Simulation summary

Formula  Symmetry  Method  Result  expt.
HgNbO3  I4122  r2SCAN with independent particles and HSE06's gap, where absorption reaches 1 per μm  optical absorption edge taken at α = 1 μm⁻¹ 3.96 eV  -
TaLiSi2O7  P2_1  r²SCAN  V/N 13 A^3/atom  -
RhSr2LiH6  Fm-3m  linear response in r2SCAN  EPC constant λ calculated with r2SCAN 0.46  -
γ-palladous chloride  -  r2SCAN+rVV10  ρ_calc 4.53 g/cc; crystal binding energy relative to isolated atoms 3.07 eV/atom  PdCl2 (phase not stated): cohesive energy = 2.83 eV per atom (heats of formation); PdCl2 (rhombic, Pnnm): density = 4 g/cm³
RbBrCl  I4/mmm  HSE  computed energy band gap 3.3 eV  -
BaSi4H2  P-3m1  HSE06+D3  computed energy band gap 0.6 eV  -
LaAl  Cmcm  GGA-PBE  V/N 27 A^3/atom  -
cubic barium difluoride  -  r²SCAN  ρ_calc 4.90 g/cc; decomposition energy (negative if stable) -848 meV atom⁻¹; crystal binding energy relative to isolated atoms 5.45 eV/atom  density = 4.9 g/cm³ (CaF2 type, powder, 300 K, X-ray diffraction), cohesive energy = 5.31 eV per atom (heats of formation)